Simulation summary

With LDA, we obtain for CsKAuBi (Ama2) an energy of mixing from Cs2AuBi and K2AuBi in the Cmcm structure of 18.33 meV/atom.